{"formula": "AlPS2Se2", "sg": "P1", "xc": "r²SCAN", "bulk modulus [GPa]": 24}